* amorphous SiO2 of ordinary density, built by bond switching, reaction Si-O + HBr → Si-Br + H-O of one molecule with one Si-O bond, at one 1.64 Å bond picked for a low transition state, with the attacked Si bonded to 4 O, and the leaving O to 2 Si at an angle of 113° to the bond: r2SCAN+rVV10 (remark: the glass is a bond-switching model; the highest of 2 saddles) calculated gap of the cell at Γ (at the transition state) 5.19 eV
* amorphous Na2Si2O5, reaction Na-O + NH3 → Na-NH2 + H-O of one molecule with one Na-O bond, at one 2.24 Å bond picked as typical, with the attacked Na bonded to 5 O, and the leaving O to 1 Si and 3 Na at angles of 86°, 116° and 120° to the bond: r2SCAN+rVV10 (remark: a learned potential made the glass; the attacked bond doesn't fully break) calculated gap of the cell at Γ (in the product) 3.02 eV
* a-GeS2, reaction S-S + H2O → S-OH + H-S of one molecule with one S-S bond, at a representative 2.02 Å bond whose attacked S binds 1 S and 1 Ge and whose leaving S binds 1 S and 1 Ge at 105° to the bond: PBE0-D3(BJ) on r2SCAN+rVV10 geometries (remark: a learned potential made the glass) calculated gap of the cell at Γ (before the molecule comes) 3.00 eV, calculated gap of the cell at Γ (with the molecule beside it, before it reacts) 2.99 eV, calculated gap of the cell at Γ (in the product) 3.02 eV
* a-GeO2, reaction Ge-O + NH3 → Ge-NH2 + H-O of one molecule with one Ge-O bond, for cleavage of one 1.75 Å bond selected for a low transition-state energy, where the attacked Ge has 4 O neighbors and the departing O has 2 Ge neighbors, with an Ge–O–Ge angle of 160°: PBE0-D3(BJ) on r2SCAN+rVV10 geometries (remark: a learned potential made the glass; the product is barely a minimum) calculated gap of the cell at Γ (at the transition state) 5.50 eV, calculated gap of the cell at Γ (in the product) 5.45 eV
* a-HfSiO4, reaction Si-O + NH3 → Si-NH2 + H-O of one molecule with one Si-O bond, at a representative 1.59 Å Si–O bond, attacked Si coordinated by 4 O, leaving O by 1 Si and 1 Hf, Si–O–Hf angle 157°: PBE0-D3(BJ) on r2SCAN+rVV10 geometries (remark: a learned potential made the glass; the attacked bond doesn't fully break) calculated gap of the cell at Γ (in the product) 6.57 eV
* a-Al2SiO5, reaction Al-O + HBr → Al-Br + H-O of one molecule with one Al-O bond, at one 1.92 Å bond selected for low transition-state and product energies, attacked Al coordinated by 5 O, leaving O by 3 Al, Al–O–Al angles of 124° and 127° to the breaking bond: r2SCAN+rVV10 (remark: a learned potential made the glass) calculated gap of the cell at Γ (before the molecule comes) 4.63 eV, calculated gap of the cell at Γ (with the molecule beside it, before it reacts) 4.60 eV, calculated gap of the cell at Γ (at the transition state) 4.73 eV, calculated gap of the cell at Γ (in the product) 4.26 eV
* a-Zn2SiO4, reaction Si-O + HCl → Si-Cl + H-O of one molecule with one Si-O bond, single typical site, bond length 1.61 Å, target Si coordination: 4 O, leaving O coordination: 1 Si and 2 Zn, angles to the bond at O: 108°, 143°: PBE0-D3(BJ) on r2SCAN+rVV10 geometries (remark: a learned potential made the glass; the molecule falls apart with no barrier; the attacked bond doesn't fully break) calculated gap of the cell at Γ (in the product) 4.84 eV
* a-WO3, reaction W-O + H2O → W-OH + H-O of one molecule with one W-O bond, for cleavage of one 2.06 Å bond selected for a low transition-state energy, where the attacked W has 6 O neighbors and the departing O has 2 W neighbors, with an W–O–W angle of 105°: r2SCAN+rVV10 (remark: a learned potential made the glass; its cells are open ones, with large voids; the molecule falls apart with no barrier) calculated gap of the cell at Γ (in the product) 2.98 eV
* a-InGaZnO4, reaction In-O + HF → In-F + H-O of one molecule with one In-O bond, at a representative 2.26 Å In–O bond, with the attacked In coordinated by 6 O, and the leaving O by 2 Zn and 2 In at 90°, 99° and 132° to that bond: PBE0-D3(BJ) on r2SCAN+rVV10 geometries (remark: a learned potential made the glass) calculated gap of the cell at Γ (before the molecule comes) 3.42 eV
* organosilicate glass (SiCOH) with CH3/Si = 1/3 (Si30C10O55H30 model), reaction Si-O + HBr → Si-Br + H-O of one molecule with one Si-O bond, for one representative 1.63 Å Si–O bond, attacked Si coordinated by 3 O and 1 C, leaving O by 2 Si, Si–O–Si angle 144°: PBE0-D3(BJ) on r2SCAN+rVV10 geometries (remark: the glass is a bond-switching model) calculated gap of the cell at Γ (before the molecule comes) 8.08 eV, calculated gap of the cell at Γ (with the molecule beside it, before it reacts) 7.50 eV
* a-MgAl2O4, reaction Mg-O + HF → Mg-F + H-O of one molecule with one Mg-O bond, site: one bond selected for low TS energy, length: 1.96 Å, attacked Mg neighbours: 5 O, leaving O neighbours: 2 Al + 1 Mg, angles to the bond at O: 109°, 133°: PBE0-D3(BJ) on r2SCAN+rVV10 geometries (remark: a learned potential made the glass) calculated gap of the cell at Γ (before the molecule comes) 6.06 eV, calculated gap of the cell at Γ (with the molecule beside it, before it reacts) 6.17 eV
* amorphous sp²-bonded BN, reaction B-N + HBr → B-Br + H-N of one molecule with one B-N bond, at one 1.48 Å bond picked for a low product, with the attacked B bonded to 3 N, and the leaving N to 3 B at angles of 102° and 143° to the bond: PBE0-D3(BJ) on r2SCAN+rVV10 geometries (remark: the glass is a bond-switching model) calculated gap of the cell at Γ (before the molecule comes) 4.21 eV
* a-Y2O3, reaction Y-O + HCl → Y-Cl + H-O of one molecule with one Y-O bond, for cleavage of one 2.32 Å bond selected for a low transition-state energy, where the attacked Y has 6 O neighbors and the departing O has 3 Y neighbors, with angles of 96° and 131° to the bond at that O: PBE0-D3(BJ) on r2SCAN+rVV10 geometries (remark: a learned potential made the glass) calculated gap of the cell at Γ (before the molecule comes) 5.98 eV
* a-ZnSnO3, reaction Sn-O + H2 → Sn-H + H-O of one molecule with one Sn-O bond, site: one bond selected for low TS energy, length: 2.11 Å, attacked Sn neighbours: 6 O, leaving O neighbours: 1 Zn + 2 Sn, angles to the bond at O: 116°, 133°: PBE0-D3(BJ) on r2SCAN+rVV10 geometries (remark: a learned potential made the glass; reducing the cations instead may be far more favourable; the molecule falls apart with no barrier) calculated gap of the cell at Γ (in the product) 2.92 eV
* amorphous SiOC (9 at.% C, no H, modeled as Si42C10O64), reaction Si-O + CH3OH → Si-OCH3 + H-O of one molecule with one Si-O bond, for one representative 1.66 Å Si–O bond, attacked Si coordinated by 3 O and 1 C, leaving O by 2 Si, Si–O–Si angle 129°: PBE0-D3(BJ) on r2SCAN+rVV10 geometries (remark: the glass is a bond-switching model) calculated gap of the cell at Γ (before the molecule comes) 7.16 eV, calculated gap of the cell at Γ (with the molecule beside it, before it reacts) 6.94 eV, calculated gap of the cell at Γ (at the transition state) 7.22 eV, calculated gap of the cell at Γ (in the product) 7.24 eV
* hydrogenated amorphous silicon carbonitride (SiCN:H) with 21% H (modelled as Si46N32C26H28), reaction Si-H + HCl → Si-Cl + H2 of one molecule with one Si-H bond, at one 1.5 Å bond picked as typical, with the attacked Si bonded to H at 1.50, C at 1.82, C at 1.84 and C at 1.88 Å, and the leaving H to 1 Si: PBE0-D3(BJ) on r2SCAN+rVV10 geometries (remark: the glass is a bond-switching model; this glass's gap and easiest reactions may be those of defects) calculated gap of the cell at Γ (before the molecule comes) 3.17 eV, calculated gap of the cell at Γ (with the molecule beside it, before it reacts) 2.79 eV, calculated gap of the cell at Γ (at the transition state) 2.69 eV, calculated gap of the cell at Γ (in the product) 3.12 eV
* a-La2Si2O7, reaction Si-O + NH3 → Si-NH2 + H-O of one molecule with one Si-O bond, single typical site, bond length 1.61 Å, target Si coordination: 4 O, leaving O coordination: 1 Si and 2 La, angles to the bond at O: 95°, 139°: PBE0-D3(BJ) on r2SCAN+rVV10 geometries (remark: a learned potential made the glass) calculated gap of the cell at Γ (before the molecule comes) 6.96 eV, calculated gap of the cell at Γ (with the molecule beside it, before it reacts) 6.91 eV
* a-ZrSiO4, reaction Si-O + NH3 → Si-NH2 + H-O of one molecule with one Si-O bond, single typical site, bond length 1.68 Å, target Si coordination: 4 O, leaving O coordination: 2 Si and 1 Zr, angles to the bond at O: 87°, 123°: PBE0-D3(BJ) on r2SCAN+rVV10 geometries (remark: a learned potential made the glass) calculated gap of the cell at Γ (before the molecule comes) 6.17 eV, calculated gap of the cell at Γ (with the molecule beside it, before it reacts) 6.11 eV, calculated gap of the cell at Γ (in the product) 6.23 eV
* amorphous SiBCN with 8% H (modelled as Si28B24N54C8H10), reaction Si-C + CH3OH → Si-OCH3 + H-C of one molecule with one Si-C bond, at one 1.81 Å bond picked as typical, with the attacked Si bonded to 2 N and 2 C, and the leaving C to 2 B and 2 Si at angles of 81°, 104° and 132° to the bond: PBE0-D3(BJ) on r2SCAN+rVV10 geometries (remark: the glass is a bond-switching model; this glass's gap and easiest reactions may be those of defects) calculated gap of the cell at Γ (before the molecule comes) 4.30 eV, calculated gap of the cell at Γ (with the molecule beside it, before it reacts) 4.29 eV
* a-Sc2O3, reaction Sc-O + HF → Sc-F + H-O of one molecule with one Sc-O bond, one Sc–O bond (2.06 Å, chosen for a low saddle-point energy), Sc under attack 6-fold coordinated by O, leaving O 4-fold by Sc at 98°, 103° and 145° to the bond: PBE0-D3(BJ) on r2SCAN+rVV10 geometries (remark: a learned potential made the glass) calculated gap of the cell at Γ (before the molecule comes) 5.94 eV
* a-Nb2O5, reaction Nb-O + HCl → Nb-Cl + H-O of one molecule with one Nb-O bond, for cleavage of one 2.09 Å bond selected for a low transition-state energy, where the attacked Nb has 5 O neighbors and the departing O has 2 Nb neighbors, with an Nb–O–Nb angle of 127°: PBE0-D3(BJ) on r2SCAN+rVV10 geometries (remark: a learned potential made the glass; the molecule falls apart with no barrier; the attacked bond doesn't fully break) calculated gap of the cell at Γ (in the product) 4.84 eV
* a-As2Se3, reaction As-Se + HF → As-F + H-Se of one molecule with one As-Se bond, for cleavage of one 2.41 Å bond selected for a low transition-state energy, where the attacked As has 3 Se neighbors and the departing Se has 2 As neighbors, with an As–Se–As angle of 89°: PBE0-D3(BJ) on r2SCAN+rVV10 geometries (remark: a learned potential made the glass) calculated gap of the cell at Γ (before the molecule comes) 2.62 eV, calculated gap of the cell at Γ (with the molecule beside it, before it reacts) 2.62 eV, calculated gap of the cell at Γ (at the transition state) 2.51 eV, calculated gap of the cell at Γ (in the product) 2.60 eV
* a-Zr2Al2O7, reaction Al-O + HCl → Al-Cl + H-O of one molecule with one Al-O bond, at one 1.78 Å bond between the attacked Al (bonded to 4 O) and the leaving O (bonded to 1 Al and 2 Zr, at 93° and 104° to the bond), selected for its low transition state: PBE0-D3(BJ) on r2SCAN+rVV10 geometries (remark: a learned potential made the glass) calculated gap of the cell at Γ (before the molecule comes) 5.81 eV
* a-Al3O3N, reaction Al-O + H2 → Al-H + H-O of one molecule with one Al-O bond, for one typical Al–O bond of length 1.76 Å, Al bound to 2 O and 2 N, departing O bound to 3 Al, Al–O–Al angles of 93° and 137° to this bond: PBE0-D3(BJ) on r2SCAN+rVV10 geometries (remark: a learned potential made the glass; the attacked bond doesn't fully break) calculated gap of the cell at Γ (at the transition state) 5.56 eV, calculated gap of the cell at Γ (in the product) 5.27 eV